Calculated properties

RPBE ΔSCF on r2SCAN+rVV10 geometries run on Mo(110) slab with a p(2×1) array of O adatoms in threefold-coordinated hollows (½ monolayer), C atom (bonded to 3 H and N; one of 3 alike) of intact adsorbed NMe3, adsorbate coverage of 0.89 per nm² (remark: not checked against measurements) finished: core-level C 1s binding-energy shift (relative to C bonded to 3 H and N in gaseous NMe3, after adding the adsorbate-free surface's work function) = -0.80 eV
r2SCAN ΔSCF on r2SCAN+rVV10 geometries run on hydroxylated α-Al2O3(0001) (15.3 bridging OH/nm²), C atom (bonded to H, O and 2 C; C-O 1.43 Å, C-C 1.52 Å; one of 3 alike) of intact adsorbed Ti(OiPr)4, adsorbate coverage of 0.73 per nm² (remark: not checked against measurements) finished: core-level C 1s binding-energy shift (relative to C bonded to H, O and 2 C in gaseous Ti(OiPr)4) = -0.70 eV, initial-state part of the C 1s shift (relative to C bonded to H, O and 2 C in gaseous Ti(OiPr)4) = 0.11 eV, final-state (screening) part of the C 1s shift (relative to C bonded to H, O and 2 C in gaseous Ti(OiPr)4) = -0.81 eV
HSE06 ΔSCF on r2SCAN+rVV10 geometries run on α-cristobalite SiO2(101) with 4.9 Q³ silanols/nm², C atom (in C7H12NOZr; bonded to H, 2 C and Zr; one of 5 alike) of the adsorbed product of the step O-Zr(C5H5)(NMe2)2* + H2O → O-Zr(C5H5)(NMe2)(OH)* + HNMe2 (earlier: ZrCp(NMe2)3 binds at O-H and loses NMe2 as HNMe2), adsorbate coverage of 0.61 per nm² (remark: not checked against measurements; the product may have lower forms) finished: core-level C 1s binding-energy shift (relative to C bonded to H, 2 C and Zr in gaseous ZrCp(NMe2)3) = 0.38 eV
PBEsol ΔSCF on r2SCAN+rVV10 geometries run on bare monoclinic HfO2(-111), C atom (in C9H24HfN3; bonded to 2 H, N and C; one of 3 alike) of the adsorbed product of the step Hf(NEtMe)4 → Hf(NEtMe)3* + NEtMe*, coverage 0.76 per nm² (remark: not checked against measurements; the product may have lower forms) finished: C 1s core-level shift with respect to C bound to 2 H, N and C in gaseous TEMAH = 0.17 eV
RPBE ΔSCF on r2SCAN+rVV10 geometries run on pristine Ru(0001), C atom (in C8H10O2Ru; bonded to 3 C and Ru; one of 2 alike) of the adsorbed product of the step Ru(dmbd)(CO)3 → Ru(dmbd)(CO)2* + CO* (dmbd = 2,3-dimethylbutadiene), adsorbate coverage of 0.99 per nm² (remark: not checked against measurements; the product may have lower forms; a charge-transfer final state, so the main line may lie higher) finished: core-level C 1s binding-energy shift (relative to C bonded to 3 C and Ru in gaseous Ru(dmbd)(CO)3, after adding the adsorbate-free surface's work function) = -1.43 eV